Simulation summary

amorphous Si2N2O with 1.7 NH2, 3.4 OH and 3.4 NH per nm², MoO2Cl2 adsorbed on a full inhibitor layer of (dimethylamino)trimethylsilane (bound by SiMe3(NMe2) + H* → SiC3H9* + C2H7N; 2.5 per nm²), 1.18 nm² cell by r2SCAN+rVV10 (remark: one patch of a glass that a learned potential made; the slab has a lower form) => closest approach of the molecule's O to any surface H atom 2.20 Å, height of the precursor's Mo relative to the undisturbed layer's topmost non-H atom 1.3 Å, net Bader charge on the adsorbed molecule -0.02 e
amorphous SiO₂ with 4.1×10¹⁴ OH/cm², tricarbonyl(cycloheptatriene)molybdenum adsorbed, 1.45 nm² cell by r2SCAN+rVV10 (remark: one patch of a glass that a learned potential made; the slab has a lower form) => closest approach of the molecule's O to any surface H atom 1.80 Å, percentage elongation of the most stretched Mo-C bond of the adsorbate 3 %, net Bader charge on the adsorbed molecule 0.03 e
amorphous Al₂O₃ with 7.2×10¹⁴ OH/cm², Mo(CO)6 adsorbed on a full inhibitor layer of 1,2,4-triazole (bound by triazole + OH* → C2H2N3* + H2O; 2.7 per nm²), less one molecule per cell,, 1.11 nm² cell by r2SCAN+rVV10 (remark: one patch of a glass that a learned potential made; the slab has a lower form) => closest approach of the molecule's O to any surface H atom 2.36 Å, height of the precursor's Mo relative to the undisturbed layer's topmost non-H atom 0.9 Å, net Bader charge on the adsorbed molecule -0.04 e
amorphous WO₃ slab with a surface OH density of 4.1 per nm², modeling the native oxide on tungsten, butanal adsorbed, 1.46 nm² cell by r2SCAN+rVV10 (remark: one patch of a glass that a learned potential made) => closest approach of the molecule's O to any surface H atom 1.73 Å, net Bader charge on the adsorbed molecule 0.08 e
amorphous Si₃N₄ with 4.3 NH₂ and 4.3 NH per 100 Å² of surface, RuO4 adsorbed on a full inhibitor layer of acetic acid (bound by AcOH + NH2* → C2H3O2* + NH3; 4.3 per nm²), 1.16 nm² cell by r2SCAN+rVV10 (remark: one patch of a glass that a learned potential made; the slab has a lower form) => closest approach of the molecule's O to any surface H atom 2.03 Å, height of the precursor's Ru relative to the undisturbed layer's topmost non-H atom 0.4 Å, net Bader charge on the adsorbed molecule -0.05 e
amorphous Ta₂O₅ with 4.7×10¹⁴ OH/cm², MoO2Cl2 adsorbed on a full inhibitor layer of butanethiol (bound by BuSH + OH* → C4H9S* + H2O; 3.1 per nm²), 1.27 nm² cell by r2SCAN+rVV10 (remark: one patch of a glass that a learned potential made; the slab has a lower form) => closest approach of the molecule's O to any surface H atom 1.92 Å, closest approach of the molecule's Cl to any surface H atom 2.13 Å, d_min(Mo_molecule–S_inhibitor) 2.51 Å, height of the precursor's Mo relative to the undisturbed layer's topmost non-H atom -1.6 Å, net Bader charge on the adsorbed molecule -0.33 e